First-principles data

[harmonic transition-state theory on optB88-vdW//rev-vdW-DF2] transfer of one hydrogen atom from CH3OH* to the surface, leaving CH3O*, on Ru(10-15) initially covered with 1.8 EtCp groups/nm², surface cell area 1.69 nm² (remark: the same calculation in rev-vdW-DF2 missed its lab check on clean surfaces' barriers; any barrier to entering the layer is left out): log10 of the reaction probability per collision from the gas (300 °C, if the layer doesn't block it) = -0.3